Calculated properties

compound  case  functional  remark  result
bare Mo(110)  C atom (bonded to 3 H and Zn) of intact adsorbed ZnMe2, coverage 0.89 per nm²  PBEsol ΔSCF on r2SCAN+rVV10 geometries  its lab check passed, but had no case like this; at best metastable, as a reacted form is lower  binding energy of the C 1s photoemission line (zero at the Fermi level, calibrated using one measured line) 283.37 eV
gaseous Fe(O2CH)  name: (formato)iron  G0W0@ωB97X-D3(BJ)//ωB97X-D3(BJ)  not checked against measurements; a ground state's spin is unsure  vertical ionization energy from occupied level 13 (counted from the HOMO, degenerate levels as one) 16.0 eV; vertical ionization energy from occupied level 14 (counted from the HOMO, degenerate levels as one) 16.4 eV; vertical ionization energy from occupied level 15 (counted from the HOMO, degenerate levels as one) 16.9 eV; vertical ionization energy from occupied level 16 (counted from the HOMO, degenerate levels as one) 17.2 eV; vertical ionization energy from occupied level 17 (counted from the HOMO, degenerate levels as one) 17.5 eV; vertical ionization energy from occupied level 18 (counted from the HOMO, degenerate levels as one) 20.6 eV
aqueous [WOF4(OH)]²⁻ ion  geometry: octahedral, multiplicity: 2  ωB97M-V/SMD//B3LYP-D4 with no outer waters  -  energy of the highest occupied molecular orbital -7.076 eV; energy of the lowest unoccupied molecular orbital (which may be diffuse) 1.085 eV; continuum solvation free energy ΔG_solv -862.8 kJ mol⁻¹; dipole moment (origin at the center of mass) 3.01 D
amorphous SnO2 network  one H2 molecule, static geometry at the minimum-energy site of one simulation cell, centre 2.7 Å from the closest atom of the guest-free glass, closest contact H···O = 2.45 Å  r2SCAN+rVV10  a learned potential made the glass; for the intact gas, which may also react with the glass  q_Bader(molecule) 0.01 e; intramolecular bond length 0.750 angstrom; largest single-atom displacement of the glass network 0.04 angstrom; deformation energy of the glass 0.01 eV